At the PBE level, AlCrB3 (Cm) (remark: doubtful) shows a near-Fermi-level density of states (DOS, window half-width ≈ 0.2 eV) of 0.164 states/eV per atom.
According to PBE, Sn3Se2Te (P-3m1) ((0001) plane strained biaxially by +1.5%) (remark: without LO-TO splitting) has a maximum zone-center phonon frequency (no LO-TO splitting) of 143 cm⁻¹.
According to PBE+D3, a 2D sheet of gallium(II) selenide has a computed band gap of 1.90 eV.
At the PET-OMat-S (machine-learned potential) level, Ag6NBr3 (Fm-3m) shows an elastic stiffness coefficient c11 of 57.25 GPa, an elastic stiffness coefficient c12 of 29.22 GPa and an elastic stiffness coefficient c44 of -1.35 GPa.